First-principles data

cubic gallium(III) arsenide (space group F-43m), As PKA, bonded to 4 Ga, 144-atom cell at 0 K, kicked along [1 0.08 0.09], 55° from pointing at a bonded neighbour, on a line that passes 1.5 Å from the Ga atom 4.5 Å ahead, one trajectory after a recoil of 14.3 eV / r²SCAN molecular dynamics / E_kin of the PKA at 60.51 fs 3.57 eV / E_kin of the PKA at 91.61 fs 0.60 eV / E_kin of the PKA at 136.28 fs 0.19 eV / E_kin of the PKA at 203.78 fs 0.04 eV / E_kin of the PKA at 301.28 fs 0.08 eV / E_kin of the PKA at 451.28 fs 0.08 eV
aluminum oxide, Al PKA, corundum structure, bonded to 6 O, 190-atom cell at 0 K, kicked along [1 -0.12 -0.88 -0.05], 38° from pointing at a bonded neighbour, on a line that passes 0.8 Å from the Al atom 2.7 Å ahead, one trajectory after a recoil of 81 eV / r²SCAN molecular dynamics / E_kin of the PKA at 36.03 fs 0.10 eV / E_kin of the PKA at 53.93 fs 0.33 eV / E_kin of the PKA at 81.34 fs 0.20 eV / E_kin of the PKA at 121.72 fs 0.91 eV / E_kin of the PKA at 180.77 fs 0.62 eV / E_kin of the PKA at 271.66 fs 0.03 eV
SiC (space group P63mc), recoiling Si atom, 4H polytype, on one of the polytype's inequivalent sites, bonded to 4 C, 192-atom cell at 0 K, kicked along [0.83 -1 0.17 -0.06], 51° from pointing at a bonded neighbour, on a line that passes 0.6 Å from the C atom 3.6 Å ahead, one trajectory after a recoil of 51.4 eV / r²SCAN molecular dynamics / E_kin of the PKA at 36.64 fs 0.88 eV / E_kin of the PKA at 55.07 fs 0.67 eV / E_kin of the PKA at 82.13 fs 0.08 eV / E_kin of the PKA at 123.72 fs 1.63 eV / E_kin of the PKA at 185.9 fs 0.66 eV / E_kin of the PKA at 276.83 fs 0.28 eV
MgO (space group Fm-3m), recoiling Mg atom, bonded to 6 O, 184-atom cell at 0 K, kicked about 3° off [100], 3° from pointing at a bonded neighbour, on a line that passes 0.1 Å from the O atom 2.1 Å ahead, one trajectory after a recoil of 117 eV / r²SCAN molecular dynamics / E_kin of the PKA at 3.33 fs 93.58 eV / E_kin of the PKA at 4.49 fs 56.70 eV / E_kin of the PKA at 6.68 fs 10.20 eV / E_kin of the PKA at 10.02 fs 4.00 eV / E_kin of the PKA at 15.38 fs 2.23 eV / E_kin of the PKA at 22.8 fs 1.09 eV
Si (space group Fd-3m), recoiling Si atom, bonded to 4 Si, 144-atom cell at 0 K, kicked along [1 0.28 0.54], 26° from pointing at a bonded neighbour, on a line that passes 1.0 Å from the Si atom 2.1 Å ahead, one trajectory after a recoil of 20.6 eV / r²SCAN molecular dynamics / E_kin of the PKA at 3.82 fs 18.85 eV / E_kin of the PKA at 4.8 fs 17.72 eV / E_kin of the PKA at 8.02 fs 12.46 eV / E_kin of the PKA at 12.01 fs 7.71 eV / E_kin of the PKA at 16.74 fs 6.90 eV / E_kin of the PKA at 24.54 fs 5.72 eV
silicon nitride, N PKA, β-Si3N4 structure, on a threefold axis, bonded to 3 Si, 182-atom cell at 0 K, kicked along [-0.73 0.22 0.51 1], 40° from pointing at a bonded neighbour, on a line that passes 0.4 Å from the Si atom 4.3 Å ahead, one trajectory after a recoil of 15.7 eV / r²SCAN molecular dynamics / E_kin of the PKA at 2.29 fs 13.76 eV / E_kin of the PKA at 3.83 fs 10.83 eV / E_kin of the PKA at 5.43 fs 8.09 eV / E_kin of the PKA at 8.21 fs 6.62 eV / E_kin of the PKA at 11.55 fs 4.91 eV / E_kin of the PKA at 18.08 fs 1.67 eV